Simulation summary

| Crystal | Case | Functional | Remark | Result |
|---|---|---|---|---|
| Ti33.33O66.67 glass (at.%) | substitutional Y on the Ti site, site-averaged, EF at the VBM, relative to hcp Y and ω-Ti | DFT-r2SCAN | the same calculation in HSE06 failed its lab check; a learned potential made the glass | formation energy of the 0 charge state 1.20 eV; formation energy of the -1 charge state 1.65 eV |
| Zr33.33O66.67 glass (at.%) | substitutional H on the O site, average over sites, Fermi level at the valence band maximum, referenced to the H2 and O2 molecules | DFT-HSE06 | this method failed its lab check; a learned potential made the glass | formation energy of the +1 charge state 0.63 eV; formation energy of the 0 charge state 5.21 eV |